Computed values

* YNiZn11 (space group P-1), neutral Ni-on-Zn antisite defect (Ni_Zn) (next to 10 Zn), 26-atom host supercell: PBEsol density of states within about 0.4 eV of the Fermi level 0.407 states/eV per atom